Calculated properties

[r²SCAN] Mn diffusion along the Σ13 (510)[001] symmetric tilt grain boundary in fcc Cu (remark: this method missed its lab check): migration energy of the Mn–vacancy pair on Cu sites along [001] = 1.22 eV, migration energy of the Mn–vacancy pair on Cu sites along [15̄0] = 1.76 eV, activation energy for migration of the Mn interstitial or interstitialcy along [001] = 0.90 eV, activation energy for migration of the Mn interstitial or interstitialcy along [15̄0] = 2.02 eV